ωB97X-D3(BJ) run on gaseous NHMe, name: methylaminyl radical finished: Hirshfeld fragment charge q(CH3) = 0.08 e, Hirshfeld fragment charge q(NH) = -0.08 e, Hirshfeld spin density on the CH3 group = 0.14, Hirshfeld spin density on the NH group = 0.85
ωB97X-D3(BJ) run on gaseous MeSH⁺, doublet, cation of: methanethiol finished: Hirshfeld fragment charge q(CH3) = 0.31 e, Hirshfeld fragment charge q(SH) = 0.69 e, Hirshfeld spin density on the CH3 group = 0.13, Hirshfeld spin density on the SH group = 0.87